Computed values

K2Tl3InBr6 (C2), +1.5% biaxial strain in the (001) plane, other dimensions held / r²SCAN / mean distance to the nearest neighbour 3.336 Å / shortest distance from Br to its first shell of neighbours 3.323 Å / longest distance from Br to its first shell of neighbours 3.408 Å
YRe₂Ga₂C (P4/mmm), lattice parameters set to YMn₂Ga₂C values / r²SCAN / mean distance to the nearest neighbour 2.252 Å / mean distance from the Re site to its 2 nearest neighbours 2.012 Å
AuCa<sub>2</sub>O<sub>2</sub>Cl (R-3m), at the lattice parameters of Ca<sub>2</sub>AuO<sub>2</sub>Br / r²SCAN / mean distance to the nearest neighbour 2.287 Å / mean distance from the Cl site to its 18 nearest neighbours 3.462 Å
Pb3GeS3Se (R3m), on the lattice of Pb3SnS3Se / HSE / mean distance to the nearest neighbour 2.857 Å / mean distance from the Ge site to its 6 nearest neighbours 2.858 Å
MnNbTa (Imma), at the lattice parameters of TaVMn / r²SCAN / mean distance to the nearest neighbour 2.542 Å / mean distance from the Nb site to its 6 nearest neighbours 2.455 Å
SnSi<sub>7</sub> (P-4m2), at the lattice parameters of GeSi<sub>7</sub> / r²SCAN / mean distance to the nearest neighbour 2.345 Å / mean distance from the Sn site to its 4 nearest neighbours 2.493 Å
TaTlBa<sub>2</sub>O<sub>6</sub> (Fm-3m), ε = +1.6% along [001], all other strain components zero / HSE / mean distance to the nearest neighbour 2.207 Å / shortest distance from O to its first shell of neighbours 1.983 Å / longest distance from O to its first shell of neighbours 2.278 Å
GeSiO<sub>4</sub> (I-4), at the lattice parameters of SnSiO<sub>4</sub> / HSE / mean distance to the nearest neighbour 1.642 Å / mean distance from the Ge site to its 4 nearest neighbours 1.735 Å
zirconium germanate (ZrGeO<sub>4</sub>) (I4<sub>1</sub>/a), +4.5% biaxial strain in (001), no Poisson relaxation / r²SCAN / mean distance to the nearest neighbour 1.884 Å / shortest distance from Ge to its first shell of neighbours 1.813 Å / longest distance from Ge to its first shell of neighbours 1.813 Å
NaLiCdO2 (P3m1), +3% biaxial strain in the (11-20) plane, other dimensions held / r²SCAN / mean distance to the nearest neighbour 2.170 Å / shortest distance from O to its first shell of neighbours 1.978 Å / longest distance from O to its first shell of neighbours 2.484 Å
AuZr<sub>2</sub>Mg (P4mm), at the lattice parameters of MgZr<sub>2</sub>Rh / r²SCAN / mean distance to the nearest neighbour 2.865 Å / mean distance from the Au site to its 8 nearest neighbours 2.830 Å
2H-SiC (P63mc), -4.5% uniaxial strain along [0001], other dimensions held / r²SCAN / mean distance to the nearest neighbour 1.840 Å / shortest distance from C to its first shell of neighbours 1.840 Å / longest distance from C to its first shell of neighbours 1.864 Å
BeSrSbH (P3m1), ε = +3% along [0001], all other strain components zero / HSE / mean distance to the nearest neighbour 1.988 Å / shortest distance from Sr to its first shell of neighbours 2.495 Å / longest distance from Sr to its first shell of neighbours 2.495 Å
InZnAgMn (P4mm), ε = -2.25% along [110], all other strain components zero / r²SCAN / mean distance to the nearest neighbour 2.687 Å / shortest distance from Ag to its first shell of neighbours 2.692 Å / longest distance from Ag to its first shell of neighbours 3.114 Å
stannite SnHgCu<sub>2</sub>Se<sub>4</sub>, sheared by +1.5% between the [001] and [110] axes / r²SCAN / mean distance to the nearest neighbour 2.471 Å / shortest distance from Se to its first shell of neighbours 2.416 Å / longest distance from Se to its first shell of neighbours 2.689 Å
GaScN<sub>2</sub> (P-3m1), at the lattice parameters of ScAlN<sub>2</sub> / r²SCAN / mean distance to the nearest neighbour 2.135 Å / mean distance from the Ga site to its 6 nearest neighbours 2.110 Å
zirconium trisulfide (ZrS<sub>3</sub>) (P2<sub>1</sub>/m), ε = +2% along [100], all other strain components zero / HSE06+D3 / mean distance to the nearest neighbour 2.320 Å / shortest distance from Zr to its first shell of neighbours 2.592 Å / longest distance from Zr to its first shell of neighbours 2.755 Å
NaAgF6 (R-3), +2% uniaxial strain along [1-100], other dimensions held / r²SCAN / mean distance to the nearest neighbour 1.943 Å / shortest distance from F to its first shell of neighbours 1.891 Å / longest distance from F to its first shell of neighbours 1.891 Å
GaNaAs (C2/m), sheared by +3.38% between the [001] and [010] axes / HSE / mean distance to the nearest neighbour 2.659 Å / shortest distance from Ga to its first shell of neighbours 2.516 Å / longest distance from Ga to its first shell of neighbours 2.612 Å
Zn<sub>2</sub>AgCu (Fm-3m), at the lattice parameters of PdAgZn<sub>2</sub> / r²SCAN / mean distance to the nearest neighbour 2.671 Å / mean distance from the Cu site to its 8 nearest neighbours 2.671 Å
Ni<sub>2</sub>Ti (Fd-3m), ε = +1.6% along [001], all other strain components zero / r²SCAN / mean distance to the nearest neighbour 2.486 Å / shortest distance from Ni to its first shell of neighbours 2.350 Å / longest distance from Ni to its first shell of neighbours 2.369 Å
CdGaSbSe (R3m), on the lattice of CdGaSbS / GGA-PBEsol / mean distance to the nearest neighbour 2.506 Å / mean distance from the Se site to its 4 nearest neighbours 2.565 Å
KLiZnSe2 (I-4m2), on the lattice of KLiZnS2 / r²SCAN / mean distance to the nearest neighbour 2.631 Å / mean distance from the Se site to its 4 nearest neighbours 2.455 Å
monocalcium aluminate (CaAl<sub>2</sub>O<sub>4</sub>) (P2<sub>1</sub>/m), ε = +2.4% along [100], all other strain components zero / r²SCAN / mean distance to the nearest neighbour 1.963 Å / shortest distance from O to its first shell of neighbours 1.893 Å / longest distance from O to its first shell of neighbours 2.019 Å